| formula | symmetry | system | method | remark | result |
|---|---|---|---|---|---|
| TaTiNb2C2 | P3m1 | 1 + 1 superlattice | PBEsol | - | mean density of states in a window of roughly ±0.4 eV centred on EF 0.605 states/eV per atom |
| hexagonal MgPtHgSi | P6_3mc | - | BLYP | doubtful | mean density of states in a window of roughly ±0.4 eV centred on EF 0.392 states/eV per atom |
| Zr2TaNbN4 | Cm | 1 + 1 superlattice | PBEsol | - | mean density of states in a window of roughly ±0.4 eV centred on EF 0.340 states/eV per atom |
| monoclinic ordered Hf0.5Zr0.5NbS4 | P2/m | - | r2SCAN+rVV10 | - | mean density of states in a window of roughly ±0.4 eV centred on EF 0.373 states/eV per atom |
| NiAgCu2 | I4/mmm | - | RPBE | - | mean density of states in a window of roughly ±0.4 eV centred on EF 0.540 states/eV per atom |
| orthorhombic AgCu3Ni2AlSn | Pmm2 | 1 + 1 superlattice | PBEsol | - | mean density of states in a window of roughly ±0.4 eV centred on EF 0.468 states/eV per atom |
| hexagonal HfZrCN | P-6m2 | 2 + 2 superlattice | PBE | - | mean density of states in a window of roughly ±0.4 eV centred on EF 0.265 states/eV per atom |
| hexagonal IrPt | P-6m2 | 1 + 1 superlattice | rev-vdW-DF2 | - | mean density of states in a window of roughly ±0.4 eV centred on EF 1.567 states/eV per atom |
| ZrTaMo | Cmme | 2 + 2 superlattice | r2SCAN | - | mean density of states in a window of roughly ±0.4 eV centred on EF 1.062 states/eV per atom |
| monoclinic HfZr2MoN4 | Cm | - | r2SCAN | - | mean density of states in a window of roughly ±0.4 eV centred on EF 0.456 states/eV per atom |
| Pd3CoSe2Te2 | P3m1 | - | r2SCAN | - | mean density of states in a window of roughly ±0.4 eV centred on EF 0.619 states/eV per atom |
| trigonal Ag2Cu4SnAu | P3m1 | 2 + 2 superlattice | PBEsol | - | mean density of states in a window of roughly ±0.4 eV centred on EF 0.316 states/eV per atom |
| monoclinic TaNbCN | Pm | - | LDA | - | mean density of states in a window of roughly ±0.4 eV centred on EF 0.504 states/eV per atom |
| monoclinic ordered Hf0.5Zr0.5NbSe4 | P2/m | - | LDA | - | mean density of states in a window of roughly ±0.4 eV centred on EF 0.469 states/eV per atom |
| orthorhombic ZrMoGe2Si2 | Amm2 | - | r2SCAN | - | mean density of states in a window of roughly ±0.4 eV centred on EF 0.370 states/eV per atom |
| trigonal CoPt2Cu3 | P3m1 | - | r2SCAN | - | mean density of states in a window of roughly ±0.4 eV centred on EF 0.548 states/eV per atom; DOS spin polarization near EF -40.42 %; maximum site-projected spin moment 2.044 μB |
| orthorhombic TaVC2 | Imm2 | - | revTPSS | - | mean density of states in a window of roughly ±0.4 eV centred on EF 0.816 states/eV per atom |
| monoclinic TiTaWVC2 | Pm | 1 + 1 superlattice | PBEsol | doubtful: the average over energy may be far from the value at the Fermi level itself, and can even change the other way | mean density of states in a window of roughly ±0.4 eV centred on EF 0.481 states/eV per atom |
| trigonal MnCdPI | P3m1 | - | PBE | - | mean density of states in a window of roughly ±0.4 eV centred on EF 0.460 states/eV per atom; DOS spin polarization near EF -11.09 %; maximum site-projected spin moment 3.626 μB |
| orthorhombic ordered PdSi0.5Ge0.5 | Pmc2_1 | 1 + 1 superlattice | WC | - | mean density of states in a window of roughly ±0.4 eV centred on EF 0.279 states/eV per atom |
| orthorhombic HfMoV2O8 | C222 | 1 + 1 superlattice | PBEsol | - | mean density of states in a window of roughly ±0.4 eV centred on EF 0.540 states/eV per atom; DOS spin polarization near EF 81.25 %; maximum site-projected spin moment 1.467 μB |
| orthorhombic ZrVRe | Imma | - | PBEsol | - | mean density of states in a window of roughly ±0.4 eV centred on EF 0.674 states/eV per atom |
| orthorhombic Fe2MnCoPd2Ni2 | Pmmm | 2 + 2 superlattice | LDA (VWN) | - | mean density of states in a window of roughly ±0.4 eV centred on EF 1.101 states/eV per atom; DOS spin polarization near EF -15.22 %; maximum site-projected spin moment 2.810 μB |
| tetragonal ordered NiGa0.5Al0.5 | P4/mmm | - | PBE | - | mean density of states in a window of roughly ±0.4 eV centred on EF 0.447 states/eV per atom |
| orthorhombic La3Lu | Imm2 | - | r2SCAN+SOC | - | mean density of states in a window of roughly ±0.4 eV centred on EF 1.531 states/eV per atom |
| PtPdGeSi | Pm | - | AM05 | - | mean density of states in a window of roughly ±0.4 eV centred on EF 0.270 states/eV per atom |
| monoclinic ZrSnSe2S2 | P2/m | 4 + 4 superlattice | PBE+D3(BJ) | doubtful: the k-mesh, or the interpolation on it, may be too coarse | mean density of states in a window of roughly ±0.4 eV centred on EF 0.188 states/eV per atom |
| Fe2PdPtNi4 | Pmm2 | 1 + 1 superlattice | LDA | - | mean density of states in a window of roughly ±0.4 eV centred on EF 0.963 states/eV per atom; DOS spin polarization near EF -56.18 %; maximum site-projected spin moment 2.942 μB |
| cubic MnCoAs | F-43m | - | r2SCAN | doubtful | mean density of states in a window of roughly ±0.4 eV centred on EF 0.490 states/eV per atom; DOS spin polarization near EF 82.94 %; maximum site-projected spin moment 3.579 μB |
| BaAl2PbSi | P3m1 | - | r2SCAN | - | mean density of states in a window of roughly ±0.4 eV centred on EF 0.268 states/eV per atom |
| monoclinic ZrSnSe4 | C2/m | - | LDA (VWN) | - | mean density of states in a window of roughly ±0.4 eV centred on EF 0.267 states/eV per atom |
| orthorhombic VCrS4 | P222_1 | 2 + 2 superlattice | PBE | doubtful: the average over energy may be far from the value at the Fermi level itself, and can even change the other way | mean density of states in a window of roughly ±0.4 eV centred on EF 0.414 states/eV per atom; DOS spin polarization near EF 87.06 % |